Within r²SCAN-D4/SMD//B3LYP-D4, the aqueous cleavage of the As-O bond of As(OH)2-OAs(OH)2 (a cluster model of the native oxide of a III-V compound of As) by H3PO4 (with 3 extra water molecules treated explicitly, 1 mol L⁻¹ etchant, direct pathway involving no adduct) (remark: this method missed its lab check; the change with temperature is unreliable) is found to have a log10 of the per-bond transition state theory rate in s⁻¹ at 80 °C in 1 M etchant of 3.7 and a log10 of the per-bond transition state theory rate in s⁻¹ at 160 °C in 1 M etchant of 3.8.
Within HSE06+rVV10 on r²SCAN+rVV10 geometries, free-standing h-BN monolayer with one hexagonal ring removed and its 6 rim atoms each terminated with one H, plus one Mo adatom (adsorption site, 72-atom periodic sheet) is found to have a HOMO level, with the atom-side vacuum level as zero of -4.54 eV and a bottom empty electronic level, measured from the vacuum level on the side where the atom sits of -1.95 eV.
the aqueous conversion of [TiO(C2H3O2)(H2O)4]⁺ (distorted pentagonal bipyramidal, singlet, ligand bound by 2 carboxyl O) to [Ti(C2H3O2)(OH)2(H2O)2]⁺ (octahedral, singlet, ligand bound by 2 carboxyl O) (balanced by liquid water; ligand, in any protonation state: acetate) was studied in ωB97M-V/SMD//B3LYP-D4 with no outer waters (remark: not checked against measurements), where its change in standard Gibbs free energy at 25 °C equals 2.6 kJ/mol.
Ni substituting for one W atom at a depth of 4.6 Å in W(100) was studied in r²SCAN+rVV10 on rescaled rev-vdW-DF2 geometries (remark: the same calculation in rev-vdW-DF2 missed its lab check on pure metals), where its substitutional formation energy referenced to ferromagnetic solid Ni and to solid W equals 1.34 eV.
the gas-phase dissociative ionization e⁻ + TiCp(NH2)2 → Ti(NH2)2⁺ + Cp + 2 e⁻ was studied in ωB97M-V//ωB97X-D3(BJ) (remark: not checked against measurements), where its thermochemical reaction threshold ΔE(0 K) equals 10.54 eV.
Within r²SCAN+rVV10, S at the coherent interface of Cu(111) with two sheets of h-BN (substituting on the most open Cu site, one solute atom per 0.66 nm², matched at 1:1 surface cells, rotated by 0°, BN strained by 0.7% and 0.7%) (remark: not checked against measurements; an idealized interface, with no sites tried inside the BN) is found to have an E$_{seg}$ relative to a substitutional site in bulk Cu (negative if bound) of -1.53 eV.
A freestanding 0.64 nm thick membrane with (100) surface orientation, made of titanium nitride (Fm-3m) (3 atomic layers thick, top surface covered by an ordered oxygen overlayer at 5.6 atoms nm⁻², T = 300 K, current ∥ [001]) was studied in PBEsol on rescaled r²SCAN geometries (remark: not checked against measurements; partly reconstructed from the ideal cut), where its ballistic conductance divided by width (G$_{b}$/W) equals 5.94 G₀/nm, its area-specific ballistic conductance G$_{bal}$/A equals 0.729 ×10¹⁵ S/m², its ratio of ballistic conductance per cross-sectional area to that of the bulk equals 0.644, its conductivity normalised by its bulk value at the same constant τ equals 0.498 and its ballistic conductance normalized to the clean-film value in the same crystallographic direction equals 0.673.
Within ωB97X-D3(BJ), the reactant complex of the gas-phase reaction Ru(dmbd)(CO)2 + SiH3NHSiH3 → RuH(N(SiH3)2)(dmbd)(CO)2 (singlet; second reactant: a molecular model of an imide bridge; surface modeled: silicon nitride; dmbd: 2,3-dimethylbutadiene) is found to have a S$_{rel}$ (298 K, 1 bar, separated reactants as zero) of -207.4 J/(mol K), a Ru–Si distance for the extra bond between the two reactants of 2.42 Å, a Ru-Si MBO (additional reactant–reactant bond) of 0.71, a Ru–H distance for the extra bond between the two reactants of 1.63 Å, a Ru-H MBO (additional reactant–reactant bond) of 0.56 and a Hirshfeld charge of the first reactant fragment of 0.16 e.
Within HSE06 on r²SCAN geometries, an In atom (bonded to 6 O; 3.88 Å from the defect) at an O vacancy (charge 0; the missing O was bonded to 1 In and 2 Ga; nearest metals Ga at 2.0 Å, In at 2.0 Å, Ga at 2.7 Å, Ga at 3.2 Å and In at 3.5 Å) in amorphous indium gallium oxide with an atomic In:Ga ratio of 3:1 (remark: such values missed their lab check, which had only other elements; a learned potential made the glass; the sign means little, as η is near 1) is found to have a ¹¹⁵In quadrupole coupling C_Q (eQV_zz/h) of -192 MHz.
An O atom (bonded to 1 In and 3 Zn; 3.83 Å from the defect) at interstitial H (charge -1; as a hydroxyl; nearest metals Zn at 2.4 Å, Zn at 2.4 Å, Zn at 2.5 Å, In at 2.7 Å and In at 3.0 Å) in amorphous indium zinc oxide with an atomic In:Zn ratio of 1:1 was studied in DFT (r2SCAN) (remark: not checked against measurements; a learned potential made the glass; it may ionize in a larger cell; metals trap two of the electrons, and in HSE06 such forms are almost never as stable as charge +1; without the cell's charged background, about 0.2 eV higher per unit of positive charge; with the core hole its sign may differ), where its O 1s binding energy shift without final-state effects, relative to the O average in the defect-free film equals -0.14 eV and its O 1s BE shift (initial state only, same atom, defective minus pristine) equals 0.01 eV.
Within r²SCAN ΔSCF, a defect pair of the Ca vacancy and a native F interstitial (V$_{\mathrm{Ca}}$–F$_{\mathrm{i}}$) in cubic calcium fluoride (charge -1, atom: F with 1 F at 1.43 Å and 3 Ca at 2.73 to 2.74 Å, bonded to the defect's own F) (remark: such values missed their lab check, which had only other elements; less sure, as charge may have moved towards the hole) is found to have a F 1s core-level shift (CLS) referenced to the ideal bulk crystal of 2.25 eV and a final-state relaxation contribution to the F 1s BE shift from the perfect-lattice value of -2.41 eV.
Within scalar-relativistic r²SCAN, an isolated pair of neutral Ta atoms (lowest electronic state found, spin-unrestricted) is found to have a S² expectation value at an internuclear distance of 1.5 Å of 0.00, a S² expectation value at an internuclear distance of 1.6 Å of 2.00, a S² expectation value at an internuclear distance of 1.8 Å of 1.42 and a S² expectation value at an internuclear distance of 2 Å of 1.34.